First-principles data

When Cu4Zn2TiGeS8 (Pm) is calculated with GGA-PBEsol, the threshold energy for strong absorption (10 per micrometer) is 1.434 eV, the power reflection coefficient at 589 nm is 33.25 %, the refractive index at 589 nm is 3.349, the optical extinction coefficient at a wavelength of 589 nm is 1.075, the refractive index at 193 nm is 2.201 and the optical extinction coefficient at a wavelength of 193 nm is 1.746. When the (11-20) surface plane of Co<sub>3</sub>PtPd (R3m, rhombohedral) (6.6 Å thin film) is calculated with optPBE-vdW, the calculated band gap is 0.00 eV. When La2Ir (P-3m1) is calculated with r2SCAN+SOC, the DOS within ~0.2 eV of E<sub>F</sub> is 0.731 states/eV per atom and the mean carrier speed at the Fermi energy is 4.029 10⁵ m/s. We ran r²SCAN on the (10-10) surface plane of MgY<sub>4</sub>Zn<sub>2</sub>Al (R-3m, rhombohedral) (4.4 Å thin film) and found that its calculated band gap is 0.00 eV. We ran r²SCAN on tricalcium dinitride (C2/m, monoclinic) and found that its volume per atom is 17.1 Å³ per atom. We ran vdW-DF-cx on the (001) surface plane of YGeBi (Cmcm, orthorhombic) (6.2 Å thin film) (remark: doubtful) and found that its electron work function is 3.92 eV. When the (100) surface plane of Ga<sub>8</sub>Al<sub>3</sub> (C2/m, monoclinic) (12.8 Å thin film) is calculated with GGA-PBEsol, the E<sub>surf</sub> is 0.73 J m⁻². We ran r2SCAN+SOC on V substituting for Nb (site 1 of 2) in TiNb3Mo4 (Pmmm) (1 in 12) and found that its DOS within ~0.4 eV of E<sub>F</sub> is 0.947 states/eV per atom. We ran r2SCAN+SOC on a Hg<sub>Al</sub> center (site 1 of 2) in TiNbAl<sub>2</sub> (I-4m2, tetragonal) (1 in every 18 substituted) and found that its DOS within ~0.4 eV of E<sub>F</sub> is 0.604 states/eV per atom. We ran HLE16 on O substituting for F (site 2 of 6) in a sheet of ZnBi2F12 (8.33% O) and found that its cell spin magnetic moment is 1 Bohr magnetons and its maximum local spin moment is 0.963 Bohr magnetons. We ran MACE-MPA-0 (machine-learned potential) on TaNbWMo (P4mm, tetragonal) (remark: without LO-TO splitting) and found that its highest Γ-point phonon frequency is 235 cm⁻¹. When HfPtNiIn (F-43m, cubic) is calculated with MS-PBEl, the calculated band gap is 0.00 eV. We ran r²SCAN on Fe substituting for Rh in TiIr6Rh (Fm-3m) (1 in 4) and found that its DOS within ~0.4 eV of E<sub>F</sub> is 0.806 states/eV per atom, its spin polarisation near the Fermi level is -2.22 % and its maximum local spin moment is 3.115 Bohr magnetons. When ordered NpAs<sub>0.75</sub>P<sub>0.25</sub> (Im-3m, cubic) is calculated with MACE-MPA-0 (machine-learned potential) (remark: doubtful: the cell and its end members may not have kept one structure), the mixing enthalpy with respect to Pm-3m NpAs and Pm-3m NpP is 12.51 meV/atom. We ran PBEsol+D3(BJ) on a Bi<sub>Sr</sub> center (5-fold site) in Sr<sub>3</sub>Sn<sub>2</sub>O<sub>7</sub> (Cmcm, orthorhombic) (1 in every 6 substituted) (remark: doubtful: it includes the strain energy of another functional's geometry) and found that its energy of substitution is 5.90 eV. When Ag<sub>8</sub>Ga (I4/mmm, tetragonal) is calculated with SevenNet-l3i5 (machine-learned potential), the formation energy is -0.01 eV atom⁻¹.